Calculations on Ta2Co3Al (space group P63/mmc) with r²SCAN yield a magnetic moment of 0.27 μB per atom.

With r²SCAN, we obtain for rhombohedral PdTi8As4Te8 (space group R-3m) a density of 6.38 g/cm³, an energy above competing phases of 20 meV/atom, a cohesive energy of 4.27 eV/atom and a states at Fermi level of 0.49 per eV per atom.

Calculations on orthorhombic Mg6Sb2Te3 (space group Imm2) with r2SCAN+rVV10 yield a magnetic moment of 0.00 μB per atom.

With r2SCAN+rVV10, we obtain for orthorhombic W5NiSi10P20 (space group Cmc21) a magnetic moment of 0.00 μB per atom.